First-principles data

According to r2SCAN on HSE06 geometries, a Ti-for-Zr substitution paired with a F-for-O substitution in monoclinic ZrO2 (P21/c) (charge 0, spin 1/2, on the O site with 3 Zr at a mean 2.09 Å, about C1 symmetry) has a total spin population on the F atoms of 0.01 electrons, a total spin population on the O atoms of 0.07 electrons, a total spin population on the Ti atoms of 0.87 electrons and a total spin population on the Zr atoms of 0.04 electrons. At the HSE06 level, a Mg vacancy defect paired with a F-for-O substitution in MgO (charge +1, spin 1, about Cs symmetry) (remark: HSE06, which gave the structure, may spread the hole too far) shows a total spin population on the F atoms of 0.00 electrons, a total spin population on the Mg atoms of -0.04 electrons and a total spin population on the O atoms of 2.04 electrons.